DFT results

formula & space group & case & theory & mean transverse strain [%] \\
\hline
SrRuTeO6 & P312 & -2.4% axial strain in the [0001] direction & DFT-HSE06 & 0.373 \\
wurtzite BP & - & +0.8% axial strain in the [0001] direction & DFT-r2SCAN & -0.031 \\
HfSnS2Te2 & P3m1 & +2% axial strain in the [11-20] direction & r2SCAN+D3(BJ) & -0.534 \\
CaIn2PbBr6 & R3 & +1.5% uniaxial strain along [0001] & DFT-r2SCAN & -0.449 \\
Cs5AgCl4 & I4/mmm & +1.6% axial strain in the [001] direction & DFT-HSE06 & -0.229 \\
In2GaTeSe2 & P3m1 & -0.8% axial strain in the [11-20] direction & r2SCAN+D3(BJ) & 0.216 \\
hexagonal GaS & - & -2.25% axial strain in the [0001] direction & r2SCAN+D3(BJ) & 0.180 \\
9R-BaRuO3 & - & -1.2% axial strain in the [11-20] direction & DFT-r2SCAN & 0.352 \\
Mg2SiO4 & P-3m1 & +2.4% axial strain in the [1-100] direction & DFT-r2SCAN & -0.604 \\
SrAgSCl & P4/nmm & +1.2% uniaxial strain along [001] & DFT-r2SCAN & -0.379 \\
BeZnSe2 & P-4m2 & -2% axial strain in the [001] direction & DFT-r2SCAN & 0.673 \\
Li2Hg2PSb & R3m & -1% axial strain in the [1-100] direction & DFT-r2SCAN & 0.297 \\
BaSiF6 & R-3m & +2% axial strain in the [0001] direction & DFT-HSE06 & -0.447 \\
Ti2PtNiGe2 & R3m & -2% axial strain in the [0001] direction & DFT-r2SCAN & 0.549 \\
Zn4InGaO7 & P63/mmc & +3% axial strain in the [1-100] direction & DFT-r2SCAN & -1.033 \\
wurtzite CdS & P63mc & -0.75% uniaxial strain along [1-100] & DFT-HSE06 & 0.264 \\